DFT results

unsupported 8-cation-layer HfO2 (100) slab cleaved from the tetragonal P42/nmc phase, indexed on a 3.6 × 3.6 × 5.2 Å cell, with 2 × (O replaced by 2 F) on each face per 37 Å² cell / r2SCAN+rVV10 (remark: not checked against measurements; it may have no barrier to the lower form; only metastable) / mean bond length of F bound to 1 cation (at the surface): 1.88 Å / mean Bader charge of F bound to 1 cation (at the surface): -0.66 e / mean bond length of F bound to 3 cations (at the surface): 2.29 Å / mean Bader charge of F bound to 3 cations (at the surface): -0.78 e / mean bond length of O bound to 3 cations (at the surface): 2.08 Å / mean Bader charge of O bound to 3 cations (at the surface): -1.28 e
a free-standing (-111) film of 5 cation layers cut from monoclinic (P21/c) Hf0.5Zr0.5O2, Hf and Zr in alternate planes, with 4 HF taken up on each face per 44 Å² cell / r2SCAN+rVV10 (remark: not checked against measurements; sensitive to the arrangement of H) / mean bond length of F bound to 1 cation (at the face with the lower vacuum level): 2.02 Å / mean Bader charge of F bound to 1 cation (at the face with the lower vacuum level): -0.75 e / mean bond length of F bound to 2 cations (at the face with the lower vacuum level): 2.20 Å / mean Bader charge of F bound to 2 cations (at the face with the lower vacuum level): -0.77 e / mean bond length of F bound to 3 cations (at the face with the lower vacuum level): 2.24 Å / mean Bader charge of F bound to 3 cations (at the face with the lower vacuum level): -0.79 e